Formula, Space group, Theory, Result
orthorhombic In₅TaZr₆, "Cmmm, No. 65", r2SCAN meta-GGA, volume per atom 22 Å³/atom
monoclinic C₁₄H₈N₆O₂, "P2₁/c, No. 14", r²SCAN+rVV10, ΔEf 0.1 eV/atom